DFT results

Crystal  Space group  Case  Functional  Remark  Formation energy [eV]
NiCu$_{5}$Al$_{2}$  P4/mmm, No. 123  neutral nickel-on-copper antisite defect (next to 4 Al, 6 Cu and 2 Ni), relative to the pure elements, supercell of 32 atoms  r2SCAN  -  -0.22
PdAu$_{4}$In$_{2}$  Cmmm, No. 65  neutral palladium-on-indium antisite defect, relative to the pure elements, supercell of 28 atoms  PBEsol  -  0.74
InGa$_{3}$Al$_{4}$As$_{8}$  Pm, No. 6  neutral arsenic-on-gallium antisite defect (site 1 of 3), relative to the pure elements, supercell of 32 atoms  r2SCAN+SOC  doubtful: it includes the strain energy of another functional's geometry  2.17
MgNi$_{4}$O$_{8}$  R-3m, No. 166  neutral oxygen self-interstitial, relative to the pure elements, supercell of 26 atoms  r2SCAN  -  1.65
Ta$_{2}$NbWS$_{8}$  Pmm2, No. 25  neutral tungsten-on-tantalum antisite defect (site 2 of 2), relative to the pure elements, supercell of 24 atoms  PET-OMat-S (machine-learned potential)  doubtful: it includes the strain energy of another functional's geometry  0.67
ZrCo$_{3}$Si$_{2}$  P6/mmm, No. 191  neutral carbon interstitial, relative to the pure elements, supercell of 36 atoms  SOGGA11  doubtful: it includes the strain energy of another functional's geometry  1.34
Te$_{2}$As$_{2}$Se  -  neutral tellurium-on-selenium antisite defect in a sheet, relative to the pure elements, supercell of 60 atoms  HSE06  doubtful: it includes the strain energy of another functional's geometry  0.35
CrGa$_{3}$  P4$_{2}$/mnm, No. 136  neutral gallium-on-chromium antisite defect, 32-atom cell, Ga-rich growth conditions  LDA  doubtful: it includes the strain energy of another functional's geometry  1.26
CsNa2P  Pmmn  neutral P vacancy, 32-atom cell, from the pure elements  r2SCAN  -  3.03
YSc3Cu4  P4/mmm  neutral Sc vacancy (site 3 of 3), 32-atom cell, from the pure elements  BEEF-vdW  doubtful: it includes the strain energy of another functional's geometry  2.48
Pd$_{12}$Ag$_{3}$Ge  P4/mmm, No. 123  neutral germanium-on-palladium antisite defect (site 1 of 5), relative to the pure elements, supercell of 32 atoms  MACE-MPA-0 (machine-learned potential)  -  -0.97
Ba$_{2}$PdAu$_{6}$Si  R-3m, No. 166  neutral barium vacancy, relative to the pure elements, supercell of 30 atoms  HSE06  doubtful: it includes the strain energy of another functional's geometry  3.02
Au2Cu2SnSb  I4mm  neutral Au vacancy (next to 1 Au, 4 Cu, 4 Sb and 1 Sn), 30-atom cell, from the pure elements  r2SCAN  -  0.63
LiZrMn$_{2}$Se$_{6}$  P-3m1, No. 164  neutral lithium-on-manganese antisite defect, relative to the pure elements, supercell of 30 atoms  HSE06  doubtful: it includes the strain energy of another functional's geometry  0.91
Hf2GaC  R-3m  neutral Hf vacancy, 28-atom cell, from the pure elements  PBEsol  -  5.37
Cd3ZnS3Se  Amm2  neutral S-on-Se antisite, 32-atom cell, from the pure elements  PET-OMAD-S+D3(BJ) (machine-learned potential)  -  -0.52